| formula | space group | case | functional | remark | result |
|---|---|---|---|---|---|
| SrAl4 | I4/mmm | - | DFT-PBEsol | - | bulk elastic modulus 58 GPa |
| Ba2YAsO6 | Fm-3m | - | MS2 | - | me* 0.53 m_e |
| SrO3 | Aea2 | +4.5% shear strain between [100] and [010] | r2SCAN+D4 | - | lowest optical phonon frequency at Γ (imaginary shown as negative) 63.15 cm^-1; orientationally averaged electronic relative permittivity εr,∞ 2.872; n∞ (orientational average) 1.695 |
| CuAgSe4O10 | P-1 | - | HSE06+D3(BJ) | - | formation energy per atom -0.62 eV atom⁻¹ |
| Hf3Te2 | I4/mmm | - | SCAN+rVV10 | - | average volume per atom 24.5 Å³ per atom |
| MgCd2WO6 | R3 | strained +3% in shear between [0001] and [11-20] | DFT-PBEsol | without LO-TO splitting | highest-frequency Γ mode without LO–TO splitting 799 cm^-1 |
| GeZr3C3Sn | Amm2 | keeping the GeTa3C3Sn lattice | HISS | - | theoretical band gap 0.00 eV |
| Nb3Ru | Immm | - | SCAN+rVV10 | - | formation energy per atom -0.26 eV atom⁻¹ |
| HgPtCl6 | C2/m | -3% uniaxial strain along [001] | rVV10 | - | lowest optical phonon frequency at Γ (imaginary shown as negative) 42.85 cm^-1 |
| Ti4WCo3 | P4/mmm | - | DFT (r2SCAN) | - | lowest optical phonon frequency at Γ (imaginary shown as negative) 70.83 cm^-1 |
| Nb5Fe | P4/mmm | - | WC | - | density of states N(E) averaged over approximately EF ± 0.4 eV 1.038 states/eV per atom; spin polarisation near the Fermi level 6.47 %; highest spin magnetic moment among all atomic sites 1.175 μ_B |
| MgTeO4 | I-4 | keeping the MgSeO4 lattice | hybrid DFT (HSE06) | - | theoretical band gap 5.08 eV |
| Y2Ru3Ni | R-3m | - | WC | - | density of states N(E) averaged over approximately EF ± 0.2 eV 0.728 states/eV per atom |
| Sn2Si3 | Imm2 | - | optB88-vdW | - | theoretical band gap 0.00 eV |
| TiWVC3 | P3m1 | +1% (10-10) biaxial strain | DFT (r2SCAN) | - | density of states N(E) averaged over approximately EF ± 0.2 eV 0.474 states/eV per atom; strain energy 4.056 meV per atom; average of the two in-plane principal stresses (tension taken as positive) 6.490 GPa |
| BaSrSbCl | R3m | - | DFT (LDA) | - | theoretical minimum direct band gap 1.014 eV |
| RbK2ReO4 | I-4 | -0.8% biaxial strain in the (001) plane | hybrid DFT (HSE06) | - | theoretical band gap 3.40 eV |
| MgGa2GeN4 | I-42m | -1% [001] uniaxial strain | hybrid DFT (HSE06) | - | a-axis lattice constant 4.589 Å; unit cell dimension c 8.720 Å; density 5.288 g cm⁻³; average nearest-neighbor distance 1.908 Å; smallest first-neighbour distance of magnesium 2.060 Å; largest Mg–ligand distance in the first coordination shell 2.060 Å |
| CsLi2CeCl6 | R-3 | - | DFT (r2SCAN) | - | magnetic moment 0.10 μB/atom |
| FeTaTeSe2 | Pm | - | r2SCAN+D3(BJ) | not the ground state | formation energy per atom -0.54 eV atom⁻¹ |
| AgCaAsS4 | I-4 | - | evGW0@r2SCAN | - | theoretical minimum direct band gap 3.551 eV |
| Zn2SnSiAs4 | I-42m | under an applied pressure of 0.5 GPa | DFT (r2SCAN) | without LO-TO splitting | highest-frequency Γ mode without LO–TO splitting 411 cm^-1 |
| MgZn3S3Te | Pmn21 | - | r2SCAN+D4 | - | average volume per atom 22.2 Å³ per atom |
| ScGeIO6 | P312 | - | DFT (r2SCAN) | doubtful: two programs disagree under PBEsol | lowest optical phonon frequency at Γ (imaginary shown as negative) -103.3 cm^-1 |